First-principles data

CuIrAl (space group Pmmm); DFT (PBE); lowest optical phonon at the zone centre (negative if imaginary): 85.66 cm⁻¹
Pt2Ag2AlAs (space group P4mm), +0.5% biaxial strain in the (100) plane; DFT (PBEsol); lattice constant c: 6.407 Å; density: 11.60 g/cm³; mean distance to the nearest neighbour: 2.552 Å; shortest distance from Pt to its first shell of neighbours: 2.527 Å; longest distance from Pt to its first shell of neighbours: 3.055 Å; strain normal to the (100) plane: -0.763 %
hcp Al, under biaxial strain of -0.5% in the (0001) plane; r2SCAN meta-GGA; density of states within about 0.2 eV of the Fermi level: 0.381 states/eV per atom; mean Fermi velocity: 15.19 10⁵ m/s
LuYAl2O6 (space group P4/mmm), at the lattice parameters of LaYAl2O6; DFT (PBEsol); mean distance to the nearest neighbour: 2.014 Å; mean distance from the Lu site to its 12 nearest neighbours: 2.629 Å
Sc4Al3N7 (space group Immm), under biaxial strain of -2.4% in the (001) plane; DFT (PBEsol) (remark: doubtful: the gap is so narrow that the bands may be inverted); mean electron mass: 0.27 electron masses
C15 CaPd2 (space group Fd-3m), at the lattice parameters of EuPd2; WC+U; density of states within about 0.2 eV of the Fermi level: 0.563 states/eV per atom
wurtzite SiGe (space group P63mc); GW (G₀W₀@PBEsol); calculated band gap: 0.88 eV [lab value: Si0.5Ge0.5 (alloy, amorphous): optical gap 1.43 eV (film, hydrogenated a-Si,Ge:H, about 50 at.% Ge, magnetron sputtered, Tauc plot)]
GaAlN2 (space group P3m1), under biaxial strain of -1% in the (0001) plane; GLLB-SC; mean electron mass: 0.26 electron masses
H2MnO2, nanosheet, biaxially strained in plane by +1%; r2SCAN meta-GGA; largest spin moment on one atom: 4.574 μB; energy relative to the unstrained cell: 0.987 meV/atom; mean in-plane stress, positive in tension: 0.839 N/m
cubic ReO3, R-3c symmetry prior to optimization; r2SCAN meta-GGA (remark: doubtful); density of states within about 0.4 eV of the Fermi level: 0.210 states/eV per atom
Ge7C (space group C2/m), under biaxial strain of +1.5% in the (001) plane; PET-OMAD-S (machine-learned potential); volume: 20.1 Å³ per atom
Ga4TeSe2S (space group Cm), under biaxial strain of +1.2% in the (001) plane; rev-vdW-DF2; calculated smallest direct gap: 0.829 eV